r2SCAN+rVV10+SOC run on Rb2NaTlI4 (P2/m) finished: electron effective mass m* = 0.59 m_0
DFT (LDA) run on orthorhombic CsNO₂ (Imm2) finished: electron effective mass m* = 1.92 m_0
SOGGA run on tetragonal CsSrH₂F (P4/mmm) finished: electron effective mass m* = 0.42 m_0
DFT (r2SCAN) run on rhombohedral Li₂MgHgF₆ (R3) finished: electron effective mass m* = 0.64 m_0